DFT results

With r2SCAN+rVV10, we obtain for Bi2GaLa5 (Pbam) a total spin magnetic moment with spin-orbit coupling of 2.99 μB per formula unit.
Calculations on BrI4Rb (P-1) with r2SCAN+rVV10 yield a Rb 4p PDOS per atom integrated over occupied states of 6.0, a normalized first moment of the occupied Rb 4p projected density of states about the VBM of -10.26 eV, an I 5p PDOS per atom integrated over occupied states of 5.1, a normalized first moment of the occupied I 5p projected density of states about the VBM of -1.63 eV, a Br 4p PDOS per atom integrated over occupied states of 5.3 and a normalized first moment of the occupied Br 4p projected density of states about the VBM of -1.96 eV.
Calculations on CuPt4Zn8 (Pmm2) with r²SCAN yield an interband imaginary permittivity ε″ at 0.5 eV of 99, an interband imaginary permittivity ε″ at 0.75 eV of 55, an interband imaginary permittivity ε″ at 1 eV of 37, an interband imaginary permittivity ε″ at 1.25 eV of 30, an interband imaginary permittivity ε″ at 1.5 eV of 22 and an interband imaginary permittivity ε″ at 2 eV of 14.
Calculations on Sb4SeSn5 (I4/mmm) with r2SCAN+rVV10 yield a N(E_F) of 0.38 per eV per atom.
With r2SCAN+rVV10, we obtain for C8H8CuN4NaO2Se4 (P2_1/c) a hole DOS effective mass of 1.6 mₑ, an effective density of states in the valence band at 300 K of 5.2e+19 cm⁻³ and a ΔE(VB1–VB2) of 0.04 eV.
With r2SCAN+rVV10, we obtain for La2OSnSr (P4/mmm) an interband imaginary permittivity ε″ at 3 eV of 10 and an interband imaginary permittivity ε″ at 5 eV of 6.0.
With HSE06, we obtain for CaEu2MoO6 (P2_1/c) a calculated smallest valence-to-conduction band separation at the same k-point of 0.24 eV.
Calculations on GaIrNbRh (I-4m2) with r²SCAN yield a N(E_F) of 0.27 per eV per atom.
With r²SCAN, we obtain for Bi3NbO7 (P-1) a Bader volume averaged over Bi sites of 19.0 Å3, a Bader volume averaged over Nb sites of 9.0 Å3 and a Bader volume averaged over O sites of 14.0 Å3.
Calculations on FeHfIr (Imma) with r²SCAN yield a magnetic moment of 0.87 μ_B/atom.
With r²SCAN, we obtain for B7Sc3W (Cmcm) a mean atomic volume of 10.4 Å^3/atom.
Calculations on Ga3Ti5 (I4/mcm) with r²SCAN yield a magnetic moment of 0.00 μ_B/atom.
Calculations on Cs2PtSeTe (Imm2) with HSE06 yield a calculated bandgap of 1.87 eV.
Calculations on rhombohedral LaNiO3 with r2SCAN+U yield a La 5d PDOS per atom integrated over occupied states of 1.1, a band center ε_5d − E_F of occupied La states of -3.20 eV, a La 4f PDOS per atom integrated over occupied states of 0.2, a band center ε_4f − E_F of occupied La states of -2.33 eV, a Ni 3d PDOS per atom integrated over occupied states of 8.0 and a band center ε_3d − E_F of occupied Ni states of -3.81 eV.
With r²SCAN, we obtain for CrCo3Ni4 (I4/mmm) a ρλ figure of merit along the worst transport axis of 14.4 ×10⁻¹⁶ Ω m² and a transport spin polarization P_t of 2 %.
With r2SCAN+rVV10, we obtain for EuBi2 (Cmcm) a Eu 5d PDOS per atom integrated over occupied states of 1.7, a Eu 4f PDOS per atom integrated over occupied states of 6.8, a band center ε_4f − E_F of occupied Eu states of -0.42 eV, a Bi 6s PDOS per atom integrated over occupied states of 1.7, a band center ε_6s − E_F of occupied Bi states of -10.87 eV and a Bi 6p PDOS per atom integrated over occupied states of 3.2.